Computed values

Within HSE06, monoclinic SiICl [P2$_1$/m] is found to have a computed least direct gap of 2.12 eV.
monoclinic BiCdSe$_2$I [C2/m] was studied in HSE06, where its computed least direct gap equals 2.07 eV.
Within HSE06, Na4CuAuSb2 [C2/m] is found to have a computed least direct gap of 1.00 eV.
rhombohedral Bi$_2$NiTiO$_6$ [R3] was studied in r2SCAN+U, where its computed least direct gap equals 3.01 eV.
Within HSE06, monoclinic Cs$_4$WO$_5$ [C2] is found to have a computed least direct gap of 4.53 eV.
Within HSE06, trigonal Cs$_2$LiTlF$_6$ [P$\bar{3}$m1] is found to have a computed least direct gap of 5.73 eV.
Within HSE06, orthorhombic SnNCl [Pmmn] is found to have a computed least direct gap of 2.20 eV.
Within rev-vdW-DF2, orthorhombic SnICl [Pmn2$_1$] is found to have a computed least direct gap of 2.30 eV.
monoclinic KAsS$_2$ [Cc] was studied in HSE06, where its computed least direct gap equals 2.76 eV.
triclinic Pb$_2$(BO$_3$)F [P1] was studied in r2SCAN, where its computed least direct gap equals 3.52 eV.
Within HSE06, hexagonal CsSb$_4$O$_6$Cl [P6/mmm] is found to have a computed least direct gap of 3.99 eV.
orthorhombic NaAuSe [Pmma] was studied in HSE06, where its computed least direct gap equals 2.28 eV.
Within HSE06, trigonal AlGe$_2$Se [P$\bar{3}$m1] is found to have a computed least direct gap of 1.01 eV.
Within HSE06, monoclinic TlFeS$_2$ [C2/m] is found to have a computed least direct gap of 2.44 eV.
monoclinic GaPH$_3$Cl [Cm] was studied in HSE06, where its computed least direct gap equals 4.26 eV.
Within PBEsol, LiGa2VN4 [I-42m] is found to have a computed least direct gap of 1.84 eV.